Calculated properties

At the r²SCAN+U level, Ni2V2O7 (nickel pyrovanadate) [C2/m] (remark: with a line 89% as strong at 774 cm⁻¹) shows a frequency of the strongest infrared line of 743 cm⁻¹.
At the r²SCAN+U level, Cu3CaO4 [Pm-3n] (remark: with a line 98% as strong at 510 cm⁻¹) shows a frequency of the strongest infrared line of 403 cm⁻¹.
At the r²SCAN+U level, kagome-staircase nickel orthovanadate (remark: with a line 87% as strong at 663 cm⁻¹) shows a frequency of the strongest infrared line of 791 cm⁻¹.
At the r²SCAN+U level, RhAlCu2O4 [P-3m1] (remark: with a line 93% as strong at 581 cm⁻¹) shows a frequency of the strongest infrared line of 440 cm⁻¹.
At the r²SCAN+U level, AlFeCu2O4 [P-3m1] (remark: with a line 95% as strong at 359 cm⁻¹) shows a frequency of the strongest infrared line of 450 cm⁻¹.
At the r²SCAN+U level, Zn3Mn5O8 [P1] (remark: with a line 91% as strong at 391 cm⁻¹) shows a frequency of the strongest infrared line of 372 cm⁻¹.
According to r²SCAN+U, Mg3CuO4 [I4/mcm] has a frequency of the strongest infrared line of 374 cm⁻¹, a strength of the strongest infrared line of 2180 km/mol per formula unit, a strength per volume of all the infrared lines of 63.69 km/mol per Å³, a share of the strongest infrared line in the strength of all of 46 % and a highest vibration at Γ, without the longitudinal shift of 559 cm⁻¹.
According to r²SCAN+U, Cu4GeO4 [P42/nmc] (remark: with a line 98% as strong at 605 cm⁻¹) has a frequency of the strongest infrared line of 753 cm⁻¹.